According to RPBE, chlorine substituting for copper at the (211) twin boundary in θ-CuAl$_{2}$ (solute concentration at the boundary of 1 atom/0.74 nm²) (remark: not checked against measurements; the solute relaxes over 1 Å off that site) has a lowest segregation energy, referenced to a substitutional site in bulk CuAl$_{2}$ (negative values favour segregation) of -0.67 eV.